Calculated properties

compound, space group, case, functional, remark, result, experiment
Mo2RuNi, Pmmm, -, GGA-PBEsol, -, lowest ω_opt(Γ) (< 0 if imaginary) 107.1 cm⁻¹; λep 0.651; average distance an electron travels between collisions at 300 K 5.097 nm, -
rhombohedral Bi2Te3, -, -, rVV10, -, lowest ω_opt(Γ) (< 0 if imaginary) 38.01 cm⁻¹; orientation-averaged phonon thermal conductivity at 300 K 1.452 W/mK; κL perpendicular to c at 300 K 1.769 W/mK; directionally averaged lattice thermal conductivity at 300 K without isotope scattering 1.461 W/mK, "thermal conductivity 2 W/(m K) (bulk), thermal conductivity 1.5 W/(m K) (rhombohedral, in the basal plane, approximate value)"
tetragonal AgCuIn2Te4, "I-42m, #121", +1% biaxial strain parallel to (001), N12, -, lowest ω_opt(Γ) (< 0 if imaginary) 39.27 cm⁻¹, -
NbSiP, P4/nmm, +4.5% shear strain between [001] and [110], HSE, -, lowest ω_opt(Γ) (< 0 if imaginary) 136.4 cm⁻¹, -
triclinic Br5CaClMn, "P1, #1", -, rVV10, -, lowest ω_opt(Γ) (< 0 if imaginary) 19.25 cm⁻¹, -
orthorhombic AsBiSb2Y4, "Cmmm, #65", "under biaxial strain of -3.6% in the (001) plane, other dimensions fixed", GGA-PBEsol, -, lowest ω_opt(Γ) (< 0 if imaginary) 64.84 cm⁻¹, -
cubic AlF6Y, "Fm-3m, #225", +3% biaxial strain parallel to (001), GGA-PBEsol, -, lowest ω_opt(Γ) (< 0 if imaginary) 69.22 cm⁻¹; direction-averaged optical dielectric constant 1.956; mean long-wavelength refractive index 1.399; birefringence (ne − no) -0.005, -
rhombohedral H2HfSe, "R-3m, #166", -1% biaxial strain parallel to (0001), r2SCAN+D3(BJ), -, lowest ω_opt(Γ) (< 0 if imaginary) 45.98 cm⁻¹, -
tetragonal CdMgSe2, "P4/mmm, #123", same cell size and shape as CdMgS2, SevenNet-l3i5 (machine-learned potential), -, lowest ω_opt(Γ) (< 0 if imaginary) 35.10 cm⁻¹, -
Ti2TaW5, C2/m, +4.5% biaxial strain in the (001) plane, GGA-PBEsol, -, lowest ω_opt(Γ) (< 0 if imaginary) 108.1 cm⁻¹, -
tetragonal MgRh4Zn3Zr4, "I4mm, #107", -1.6% strain applied along the [001] axis, GGA-PBEsol, -, lowest ω_opt(Γ) (< 0 if imaginary) 53.53 cm⁻¹, -
monoclinic Al4CuMg, "C2/m, #12", same cell size and shape as MgAgAl4, HSE, -, lowest ω_opt(Γ) (< 0 if imaginary) 33.70 cm⁻¹, -
orthorhombic In2RhY, "Cmcm, #63", -0.8% biaxial strain parallel to (100), HSE, -, lowest ω_opt(Γ) (< 0 if imaginary) 82.46 cm⁻¹, -
Na3YP2O8, C2/m, -, GGA-PBEsol, -, lowest ω_opt(Γ) (< 0 if imaginary) 50.00 cm⁻¹; direction-averaged optical dielectric constant 2.751; mean long-wavelength refractive index 1.659, -
tetragonal RuTa2, "P4/mmm, #123", -, GGA-PBEsol, -, lowest ω_opt(Γ) (< 0 if imaginary) 79.38 cm⁻¹, -
HfZr4Ga, P4/mmm, -, GGA-PBEsol, -, "lowest ω_opt(Γ) (< 0 if imaginary) 51.45 cm⁻¹; ρab (phonon-limited, 300 K) 41.50 uOhm cm; ρc (phonon-limited, 300 K) 102.8 uOhm cm; λep 0.838; average distance an electron travels between collisions at 300 K 2.375 nm", -
cubic CoHfRuZn, "F-43m, #216", -, HSEsol, -, lowest ω_opt(Γ) (< 0 if imaginary) 178.2 cm⁻¹, -
tetragonal LiMoNaO4, "I-4, #82", -, r²SCAN, -, lowest ω_opt(Γ) (< 0 if imaginary) 132.4 cm⁻¹; direction-averaged optical dielectric constant 2.501; mean long-wavelength refractive index 1.582; birefringence (ne − no) 0.036, -
hexagonal CdMoN2, "P63/mmc, #194", -, SevenNet-0 (machine-learned potential), -, lowest ω_opt(Γ) (< 0 if imaginary) 52.98 cm⁻¹, -
trigonal Al2LuSi2, "P-3m1, #164", -0.8% biaxial strain parallel to (0001), PET-OMat-S (machine-learned potential), -, lowest ω_opt(Γ) (< 0 if imaginary) 146.2 cm⁻¹, -
hexagonal AsCaInO, "P63mc, #186", -, r²SCAN, -, lowest ω_opt(Γ) (< 0 if imaginary) 49.48 cm⁻¹, -
rhombohedral Cd2Hg3Te5, "R3m, #160", -, r²SCAN, -, lowest ω_opt(Γ) (< 0 if imaginary) 16.35 cm⁻¹, -
Hg3ZnSe4, R3m, +2% biaxial strain in the (11-20) plane, GGA-PBEsol, -, lowest ω_opt(Γ) (< 0 if imaginary) 21.65 cm⁻¹, -
Cs3RbTe2, P-4m2, "+1.5% biaxial strain in the (001) plane, other dimensions held", r²SCAN, -, lowest ω_opt(Γ) (< 0 if imaginary) 35.89 cm⁻¹; direction-averaged optical dielectric constant 3.242; mean long-wavelength refractive index 1.800; birefringence (ne − no) -0.003, -
BiAlO2S, P4mm, -, GGA-PBEsol, -, lowest ω_opt(Γ) (< 0 if imaginary) 135.6 cm⁻¹; direction-averaged optical dielectric constant 6.975; mean long-wavelength refractive index 2.641; birefringence (ne − no) -0.454, -
orthorhombic Ni5Pt, "Cmmm, #65", same cell size and shape as CoNi5, PET-OMat-S (machine-learned potential), -, lowest ω_opt(Γ) (< 0 if imaginary) 158.5 cm⁻¹, -
trigonal HfMoSe2Te2, "P-3m1, #164", -, r2SCAN+rVV10, -, lowest ω_opt(Γ) (< 0 if imaginary) 23.11 cm⁻¹, -
tetragonal CdK2O2, "I4/mmm, #139", -, PET-OMat-S (machine-learned potential), -, lowest ω_opt(Γ) (< 0 if imaginary) 79.60 cm⁻¹; orientation-averaged phonon thermal conductivity at 300 K 1.932 W/mK; κL perpendicular to c at 300 K 1.778 W/mK; phonon thermal conductivity along the c-axis at 300 K 2.242 W/mK; directionally averaged lattice thermal conductivity at 300 K without isotope scattering 1.946 W/mK, -
tetragonal Nb2Pd, "I4/mcm, #140", same cell size and shape as Nb2Ni, HSE12, -, lowest ω_opt(Γ) (< 0 if imaginary) 61.02 cm⁻¹, -
tetragonal LiNaO4Te, "I-4, #82", -, MACE-MPA-0 (machine-learned potential), doubtful: it relaxed to a cell whose proportions differ from the given one's by over 8%, lowest ω_opt(Γ) (< 0 if imaginary) 131.8 cm⁻¹, -
rhombohedral BaCu2Mg, "R-3m, #166", -, PET-OMat-S (machine-learned potential), -, lowest ω_opt(Γ) (< 0 if imaginary) 62.92 cm⁻¹, -
rhombohedral FTi, "R-3m, #166", +1% biaxial strain parallel to (0001), rVV10, -, lowest ω_opt(Γ) (< 0 if imaginary) 141.2 cm⁻¹, -